[rVV10] ordered InSe0.5S0.5 (space group #186), two-dimensional (2D) nanosheet, 4-layer stack: hole conductivity effective mass (directional harmonic mean) = 2.141 m_e